DFT results

* AgMnTiS4 (space group Imma, No. 74), biaxially strained by -3% in the (001) plane: GGA-PBEsol average DOS within approximately ±0.4 eV of the Fermi level 0.473 states/eV per atom, largest on-site spin moment 3.011 μ_B, ΔE vs. the undeformed cell 7.894 meV per atom, average in-plane stress (σxx + σyy)/2 (tensile > 0) -2.358 GPa
* Ni2AgCuIn8 (space group P422): rVV10 average DOS within approximately ±0.4 eV of the Fermi level 0.447 states/eV per atom
* HfTa2Pt2S10 (space group C2/m, No. 12): r²SCAN average DOS within approximately ±0.4 eV of the Fermi level 0.289 states/eV per atom
* Ta3Pb (space group I-42m, No. 121): GGA-PBEsol average DOS within approximately ±0.4 eV of the Fermi level 0.594 states/eV per atom
* SnAg3Au3In5 (space group P3m1): WC (remark: doubtful) average DOS within approximately ±0.4 eV of the Fermi level 0.417 states/eV per atom
* Zn2SbTi3O8 (space group R-3m, No. 166): r²SCAN average DOS within approximately ±0.4 eV of the Fermi level 0.359 states/eV per atom
* Ag3Au3In2 (space group C2, No. 5), biaxially strained by +3% in the (001) plane: GGA-PBEsol average DOS within approximately ±0.4 eV of the Fermi level 0.305 states/eV per atom, average in-plane stress (σxx + σyy)/2 (tensile > 0) 3.050 GPa
* TiTa3Si2C6 (space group P3m1): LDA average DOS within approximately ±0.4 eV of the Fermi level 0.271 states/eV per atom
* Ca3Cu7MgZn (space group R-3m), R-3m order with 100% unlike pairs: GGA-PBEsol average DOS within approximately ±0.4 eV of the Fermi level 0.480 states/eV per atom, Voigt–Reuss–Hill shear modulus 26.44 GPa, VRH-averaged elastic modulus E 71.01 GPa, ω_max(Γ) of the simulation cell 312.0 cm-1, energy difference ΔE with respect to the R3m ordered configuration 0.522 meV per atom, Poisson's ratio (Hill) 0.343
* YCo2Ge2 (space group I4/mmm): LDA average DOS within approximately ±0.4 eV of the Fermi level 0.713 states/eV per atom
* Ca2MgTl4Al2 (space group P-1, No. 2), ordered P-1 structure with 33% unlike-atom pairs: BEEF-vdW average DOS within approximately ±0.4 eV of the Fermi level 0.409 states/eV per atom
* Hf2Nb3RuN6 (space group Amm2): GGA-PBEsol average DOS within approximately ±0.4 eV of the Fermi level 0.417 states/eV per atom
* SiPtGe (space group Pnma, No. 62): r2SCAN-L average DOS within approximately ±0.4 eV of the Fermi level 0.418 states/eV per atom
* V3W6Mo2 (space group C2/m, No. 12): HSEsol average DOS within approximately ±0.4 eV of the Fermi level 0.398 states/eV per atom
* La6Bi3PSe2 (space group C2/m, No. 12): r2SCAN+SOC average DOS within approximately ±0.4 eV of the Fermi level 0.386 states/eV per atom
* Ge2BiO3 (space group C2/m, No. 12): TPSS average DOS within approximately ±0.4 eV of the Fermi level 0.193 states/eV per atom